Q: What does LAK on r2SCAN geometries give for an H atom (neighbours Ga at 1.75 Å (which has 4 O), In at 2.00 Å (4 O); nearest O at 2.41 and 2.52 Å) at interstitial H (charge -1; as H on metal; nearest metals Ga at 1.8 Å, In at 2.0 Å, Zn at 2.3 Å, Ga at 2.9 Å and In at 3.2 Å) in amorphous form of InGaZnO4 (remark: such values missed their lab check, which had only other elements; a learned potential made the glass; usually not the lowest form at this charge; includes a lasting rearrangement of the glass)?
A: The quadrupole coupling C_Q of ²H is 0.053 MHz and the field-gradient asymmetry η is 0.14.